DFT results

| formula | symmetry | system | functional | remark | result | expt. |
|---|---|---|---|---|---|---|
| rock-salt LaSe | Fm-3m | - | PBEsol | - | density of electronic states g(E) within roughly 0.2 eV on either side of the Fermi level 0.578 states/eV per atom; mean magnitude of the group velocity on the Fermi surface 7.041 10⁵ m/s | - |
| KIn₄ | I4/mmm, #139 | (1 0 0) surface, 7.4 Å film | r2SCAN+D3(BJ) | - | density of electronic states g(E) within roughly 0.2 eV on either side of the Fermi level 0.575 states/eV per atom | - |
| ordered W₀.₂₅Mo₀.₇₅ | R3̄m, #166 | - | PBEsol | - | density of electronic states g(E) within roughly 0.2 eV on either side of the Fermi level 0.573 states/eV per atom; mean magnitude of the group velocity on the Fermi surface 7.631 10⁵ m/s | - |
| ordered TiSnS₃.₅Se₀.₅ | Cm, #8 | free-standing 2D crystal, 2 layers | PBE+D3(BJ) | - | density of electronic states g(E) within roughly 0.2 eV on either side of the Fermi level 0.163 states/eV per atom | - |
| Ti2SiGe | C2/m | - | r2SCAN | - | density of electronic states g(E) within roughly 0.2 eV on either side of the Fermi level 0.517 states/eV per atom; mean magnitude of the group velocity on the Fermi surface 3.598 10⁵ m/s | - |
| VAl | P4/mmm, #123 | (1 1 0) surface, 3.8 Å film | PBEsol | - | density of electronic states g(E) within roughly 0.2 eV on either side of the Fermi level 0.802 states/eV per atom | - |
| V₂Cl | C222, #21 | (0 0 1) surface, 17.2 Å film | LDA | - | density of electronic states g(E) within roughly 0.2 eV on either side of the Fermi level 1.473 states/eV per atom | - |
| Cu₂NiSn | Cmcm, #63 | (0 0 1) surface, 6.5 Å film | r2SCAN | doubtful | density of electronic states g(E) within roughly 0.2 eV on either side of the Fermi level 0.577 states/eV per atom | - |
| TiH2 | - | (111) film, about 8 Å thick, with Cl for the outermost H | PBEsol | - | density of electronic states g(E) within roughly 0.2 eV on either side of the Fermi level 0.428 states/eV per atom | - |
| RuGe₂ | Fm3̄m, #225 | - | LDA | - | density of electronic states g(E) within roughly 0.2 eV on either side of the Fermi level 0.802 states/eV per atom; mean magnitude of the group velocity on the Fermi surface 4.569 10⁵ m/s | - |
| TiSi | Cmmm | (010) surface, 8.2 Å film | WC | - | density of electronic states g(E) within roughly 0.2 eV on either side of the Fermi level 0.879 states/eV per atom | - |
| MgAl | P2/m | (001) surface, 22.7 Å film | PBEsol | - | density of electronic states g(E) within roughly 0.2 eV on either side of the Fermi level 0.413 states/eV per atom | - |
| C11b Cr₂Al | I4/mmm, #139 | - | PBE | - | density of electronic states g(E) within roughly 0.2 eV on either side of the Fermi level 0.884 states/eV per atom; mean magnitude of the group velocity on the Fermi surface 2.616 10⁵ m/s | - |
| L12 MnPt3 | Pm-3m | - | PBE | - | density of electronic states g(E) within roughly 0.2 eV on either side of the Fermi level 0.783 states/eV per atom; mean magnitude of the group velocity on the Fermi surface 4.202 10⁵ m/s; spin polarization ratio near the Fermi energy 26.64 %; maximum local spin moment 3.698 Bohr magnetons | ordered moment 3.64 μB (Cu3Au type, for Mn, ordered state) |
| Cu2Sb-type MnAlGe | P4/nmm, #129 | (1 0 0) surface, 3.8 Å film | LDA | - | density of electronic states g(E) within roughly 0.2 eV on either side of the Fermi level 0.888 states/eV per atom; spin polarization ratio near the Fermi energy -51.71 %; maximum local spin moment 3.386 Bohr magnetons | - |
| Cu₃Sn | P6₃/mmc, #194 | (0001) surface, 4.2 Å film | vdW-DF-cx | - | density of electronic states g(E) within roughly 0.2 eV on either side of the Fermi level 0.511 states/eV per atom | - |
| PdAu3 | I4/mmm | (100) surface, 4.1 Å film | LDA (VWN) | - | density of electronic states g(E) within roughly 0.2 eV on either side of the Fermi level 0.500 states/eV per atom | - |
| Sn₄C₃Ge | P3m1, #156 | - | r2SCAN | - | density of electronic states g(E) within roughly 0.2 eV on either side of the Fermi level 0.215 states/eV per atom | - |
| B2 CoAl | Pm3̄m, #221 | (1 1 0) surface, 10.0 Å film | r2SCAN | - | density of electronic states g(E) within roughly 0.2 eV on either side of the Fermi level 0.538 states/eV per atom | - |
| 1T-TaS₂ | P3̄m1, #164 | free-standing 2D crystal, 2 layers | LDA | - | density of electronic states g(E) within roughly 0.2 eV on either side of the Fermi level 0.498 states/eV per atom | - |
| Hf2TiN3 | I4/mmm | (001) surface, 20.2 Å film | PBEsol | - | density of electronic states g(E) within roughly 0.2 eV on either side of the Fermi level 0.356 states/eV per atom | - |
| BaSrRuO₄ | I4mm, #107 | (1 0 0) surface, 7.8 Å film | PBEsol | - | density of electronic states g(E) within roughly 0.2 eV on either side of the Fermi level 0.646 states/eV per atom | - |
| CrMoCN | P6̄m2, #187 | - | PBE | - | density of electronic states g(E) within roughly 0.2 eV on either side of the Fermi level 0.369 states/eV per atom | - |
| ordered Hf₀.₄Zr₀.₂Ti₀.₄N | I4/mmm, #139 | - | PBEsol | - | density of electronic states g(E) within roughly 0.2 eV on either side of the Fermi level 0.392 states/eV per atom | - |
| TiMoP₂ | Imm2, #44 | (0 1 0) surface, 6.6 Å film | LDA | doubtful: the average over energy may be far from the value at the Fermi level itself, and can even change the other way | density of electronic states g(E) within roughly 0.2 eV on either side of the Fermi level 0.771 states/eV per atom | - |
| Bi₃Se₄ | R3̄m, #166 | free-standing 2D crystal, 2 layers | r2SCAN+rVV10 | - | density of electronic states g(E) within roughly 0.2 eV on either side of the Fermi level 0.350 states/eV per atom | - |
| ordered Zr₀.₅Ti₀.₅Si₂ | F222, #22 | (1 1 0) surface, 4.3 Å film | PBEsol | - | density of electronic states g(E) within roughly 0.2 eV on either side of the Fermi level 0.444 states/eV per atom | - |
| SrGa₂In₂ | Imm2, #44 | - | PBE+D4 | - | density of electronic states g(E) within roughly 0.2 eV on either side of the Fermi level 0.300 states/eV per atom | - |
| WSiGe | Cmmm, #65 | (0 1 0) surface, 4.0 Å film | r2SCAN | - | density of electronic states g(E) within roughly 0.2 eV on either side of the Fermi level 0.909 states/eV per atom | - |
| TiNiSi4 | R-3m | (11-20) surface, 3.6 Å film | LDA | - | density of electronic states g(E) within roughly 0.2 eV on either side of the Fermi level 0.494 states/eV per atom | - |
| Fe₅Co | Cmmm, #65 | (0 1 0) surface, 8.0 Å film | r2SCAN | - | density of electronic states g(E) within roughly 0.2 eV on either side of the Fermi level 0.733 states/eV per atom; spin polarization ratio near the Fermi energy -67.12 %; maximum local spin moment 3.003 Bohr magnetons | - |
| 1T-VS₂ | P3̄m1, #164 | free-standing 2D crystal, 1 layer | rev-vdW-DF2 | - | density of electronic states g(E) within roughly 0.2 eV on either side of the Fermi level 0.790 states/eV per atom | - |